lead diselenide (I4/mcm), beryllium atom occupying a lead lattice site (Be(Pb)), 1 out of 8 by DFT-PBEsol (remark: doubtful) => ΔE_sub 0.71 eV
Sr3Pd2Sn3(010) surface (C2/m), 7.0 Å thick by DFT-r2SCAN => near-Fermi-level density of states (DOS, window half-width ≈ 0.2 eV) 0.595 states/eV per atom
barium tungstate (C2/c), cobalt atom occupying a tungsten lattice site (Co(W)), 1 out of 4 by DFT-r2SCAN => net spin magnetization integrated over the cell 3 μB, maximum atom-resolved spin moment 1.690 μB
La2Ni2GeAs (P-6m2), neutral Ge interstitial, 24-atom cell, from the pure elements by DFT-r2SCAN => energy of formation 0.41 eV
CoAu2Zn5(100) surface (I4/mmm), 9.8 Å thick by HSEsol => near-Fermi-level density of states (DOS, window half-width ≈ 0.2 eV) 0.247 states/eV per atom
lithium peroxide(11-20) surface (P-6m2), 4.7 Å thick by r2SCAN+D4 => surface energy 1.20 J m-2
Sc4In2AlN7 (Imm2), neutral vacant nitrogen site (Va(N)) (site 2 of 7), 28 atoms/cell by TPSSh (remark: doubtful: the moment doesn't fit the electron count, so bands are partly filled on this k-mesh) => calculated largest energy gap near the Fermi level 1.010 eV, calculated ε(lowest unoccupied) − ε(highest occupied) 0.000 eV, net spin magnetization integrated over the cell 0.851 μB, maximum atom-resolved spin moment 0.138 μB
ScInAl2N4 (P3m1), neutral N vacancy (next to 3 Al and 1 In), 32-atom cell, from the pure elements by TPSS (remark: doubtful: it includes the strain energy of another functional's geometry) => energy of formation 4.09 eV
PdNb2Se6 (C2/m), neutral vacant selenium site (Va(Se)) (site 2 of 3), 27-atom supercell, referenced to the pure elements by DFT-r2SCAN (remark: doubtful: it includes the strain energy of another functional's geometry) => energy of formation 2.09 eV
PtNi2B (Cmcm) by PBEsol+U => near-Fermi-level density of states (DOS, window half-width ≈ 0.4 eV) 0.477 states/eV per atom
FrLiZnSe2 (I-4m2) by TASK => hole conductivity effective mass (directional harmonic mean) 0.672 m_e
NpAl3 (Pm-3m), calcium atom occupying a neptunium lattice site (Ca(Np)), 1 out of 8 by HISS (remark: not the ground state) => near-Fermi-level density of states (DOS, window half-width ≈ 0.4 eV) 0.491 states/eV per atom, degree of spin polarisation around EF 25.80 %, net spin magnetization integrated over the cell 21.93 μB, maximum atom-resolved spin moment 3.031 μB